## Heusler TiCo2Sn (1 1 0) surface, t_film = 4.2 Å
MACE-MPA-0 (machine-learned potential) results
surface formation energy: 1.43 J/m^2